Simulation summary

| Crystal | Case | Functional | Remark | N 1s core-level shift with respect to N bound to 2 H and another N in gaseous N$_{2}$H$_{4}$ [eV] |
|---|---|---|---|---|
| bare non-crystalline InGaZnO$_{4}$ | N atom (bonded to 2 H and N, and to Zn of the surface; donating an H bond to O; one of 2 alike) of intact adsorbed N2H4, coverage 0.86 × 10¹⁴ cm⁻² | PBEsol ΔSCF on r2SCAN+rVV10 geometries | not checked against measurements; one small patch, and a learned potential made the glass | 1.49 |